Simulation summary

[r2SCAN+rVV10] film of 3C-Ag(100) on tetragonal SnO2(110): minimum atom–atom distance between film and substrate = 2.15 Å, interface dipole = -1.73 eV
[r2SCAN+rVV10] P-6m2 NbN(10-10) on Pnma YAlO3(100) (remark: this method failed a lab check: work of separation): interfacial work of separation = 1.28 J m⁻²
[r2SCAN with HSE06's edges] ZrSi2O6 in C2/c: n-type Schottky barrier height with Ru(0001) (r2SCAN with HSE06 band edges) = 1.41 eV, r2SCAN hole SBH in contact with Ru(0001) using band edges from HSE06 = 5.38 eV
[r2SCAN+rVV10 with HSE06 band edges] orthorhombic Sr2Ta2O7(010)/B1 LiF(100) heterojunction: VBM of Sr2Ta2O7 relative to LiF = 2.36 eV, CBM of Sr2Ta2O7 relative to LiF = -5.14 eV